{"formula": "Zr3N", "sg": "R-3c", "xc": "DFT (PBEsol)", "ΔH_f [eV/atom]": -1.04}
{"formula": "tetragonal GeAs", "sg": "I4mm", "xc": "SOGGA", "ΔH_f [eV/atom]": 0.00}
{"formula": "orthorhombic Ag₂PbS₃", "sg": "Cmc2₁", "xc": "DFT (r2SCAN)", "ΔH_f [eV/atom]": -0.16}
{"formula": "rhombohedral AuAg", "sg": "R3̄m", "experiment": "Ag0.5Au0.5 (alloy, Fm-3m): formation enthalpy = -0.95 kcal/mol (solid solution)", "xc": "vdW-DF-C09", "ΔH_f [eV/atom]": -0.05}
{"formula": "Pt6SnPb", "sg": "R-3m", "case": "2 + 2 superlattice", "xc": "PET-OMat-S (machine-learned potential)", "ΔH_f [eV/atom]": -0.23}
{"formula": "monoclinic KInSb", "sg": "C2/m", "xc": "hybrid DFT (HSE06)", "ΔH_f [eV/atom]": -0.44}
{"formula": "Sr2AlInSn3", "sg": "Cm", "case": "1 + 1 superlattice", "xc": "SevenNet-l3i5 (machine-learned potential)", "ΔH_f [eV/atom]": -0.39}
{"formula": "tetragonal Hf₄CN₂", "sg": "I4̄m2", "xc": "PET-MAD-S 1.6 (machine-learned potential)", "ΔH_f [eV/atom]": -1.48}
{"formula": "HfTiZnN", "sg": "P2/c", "case": "2 + 2 superlattice", "xc": "DFT (PBEsol)", "ΔH_f [eV/atom]": -1.12}
{"formula": "tetragonal MnCoFe₂", "sg": "P4/mmm", "case": "(4,4) superlattice", "xc": "PET-OMat-S (machine-learned potential)", "ΔH_f [eV/atom]": 0.02}
{"formula": "orthorhombic NbNiPd", "sg": "Pmmm", "case": "(1,1) superlattice", "xc": "SevenNet-l3i5 (machine-learned potential)", "ΔH_f [eV/atom]": -0.33}
{"formula": "tetragonal AuAlSn", "sg": "P4₂/mmc", "case": "(1,1) superlattice", "xc": "hybrid DFT (HSE06)", "remark": "doubtful: it includes the strain energy of another functional's geometry", "ΔH_f [eV/atom]": -0.16}